{"formula": "Sr2Au4InSn3", "sg": "P-4m2", "xc": "r2SCAN meta-GGA", "unscreened Drude plasma energy [eV]": 5.33, "lowest of the three principal unscreened plasma energies [eV]": 4.93, "lowest plasmon energy ħω_pl [eV]": 11.64, "negative of the ratio of the real to the imaginary part of the permittivity at 633 nm": 0.41, "solar absorptance of an opaque sample [%]": 37, "luminous transmittance of a 10 nm thick film [%]": 32}